r²SCAN ΔSCF on r²SCAN+rVV10 geometries gives an O atom (bonded to H and C; donating an H bond to O) of intact adsorbed acetic acid on dried a-SiO<sub>2</sub> with strained, exposed Si atoms and 1.4 free OH groups per nm² (coverage 0.69 per nm²) (remark: its lab check passed, but had no case like this; one small patch, and a learned potential made the glass; the surface is metastable, as it has a lower form; at best metastable, as a reacted form is lower) an O 1s core-level binding energy (CLBE, from the surface's pre-adsorption vacuum level, aligned to one measured peak) of 540.34 eV, an E<sub>B</sub>(O 1s) − E<sub>B</sub>(substrate O 1s) of 2.18 eV, an initial-state O 1s chemical shift referenced to the substrate signal of 2.07 eV and a final-state (screening) contribution to the O 1s binding energy shift from the substrate line of 0.11 eV.